Calculated properties

At the rev-vdW-DF2 level, an ordered monolayer of the alkyne C14H26 (R-C≡CH → RCC* + ½ H2, R = dodecyl) on bare Rh(111) (4.02 molecules per nm², 1 per cell) (remark: this kind of calculation missed its lab check) shows a molecular layer thickness, taken as the vertical distance from the uncoated surface's top atom to the layer's top atom, H not counted of 12.6 angstrom.
At the rev-vdW-DF2 level, an ordered monolayer of the thiol C6H6S (R-SH → RS* + H*, R = phenyl, H* on a surface anion) on clean (001) surface of monoclinic ZrO₂ (2.48 molecules/nm², 2 per cell) (remark: this kind of calculation missed its lab check) shows a molecular layer thickness, taken as the vertical distance from the uncoated surface's top atom to the layer's top atom, H not counted of 3.7 angstrom.